Calculated properties

GeInTe3 (#11) by HSE06 (remark: doubtful: it includes the strain energy of another functional's geometry) -> formation energy from the elements -0.14 eV/atom
Mo3Si2V3 (#155), Sb dopant on a Si site, 1 in 8 by BEEF-vdW -> substitution energy E_sub 1.58 eV